Calculated properties

orthorhombic Rb2Na2TiSe4 (C222); PBEsol; hole mass (harmonic mean over directions): 1.214 m_e; highest zone-centre vibration of the computed cell: 342.2 cm⁻¹
trigonal CsPbIrH6 (P3m1); rSCAN; hole mass (harmonic mean over directions): 2.445 m_e
RbIrSe2 (P-3m1); PBEsol; hole mass (harmonic mean over directions): 0.869 m_e; shear modulus (Hill average): 34.04 GPa; Young's modulus (Hill average): 86.60 GPa; elastic constant C11: 130.3 GPa; elastic constant C12: 46.16 GPa
tetragonal ordered Ba0.8Ca0.2Se (I4/mmm); r2SCAN; hole mass (harmonic mean over directions): 0.559 m_e
MgHg3S4 (C2/m); PBEsol; hole mass (harmonic mean over directions): 0.415 m_e
rhombohedral Pb3PtS7Te (R3m); MS-PBEl (remark: doubtful); hole mass (harmonic mean over directions): 1.072 m_e
tetragonal Ca2MgCrO6 (I4/m); LDA (remark: doubtful); hole mass (harmonic mean over directions): 2.263 m_e
trigonal Hf2P2Se (P-3m1); TASK; hole mass (harmonic mean over directions): 0.228 m_e
tetragonal ordered BiOCl0.5I0.5 (P4mm); PBEsol (remark: doubtful); hole mass (harmonic mean over directions): 0.651 m_e
LaLuSe3 (Pnma); r2SCAN+D3(BJ)-ATM; hole mass (harmonic mean over directions): 0.414 m_e
YScO2H2 (P-4m2); PBEsol; hole mass (harmonic mean over directions): 1.766 m_e; shear modulus (Hill average): 80.75 GPa; Young's modulus (Hill average): 204.2 GPa; elastic constant C11: 248.2 GPa; elastic constant C12: 99.65 GPa
hexagonal CsScTe2 (P63/mmc); LDA; hole mass (harmonic mean over directions): 0.312 m_e; shear modulus (Hill average): 20.23 GPa; Young's modulus (Hill average): 51.06 GPa; elastic constant C11: 55.40 GPa; elastic constant C12: 22.49 GPa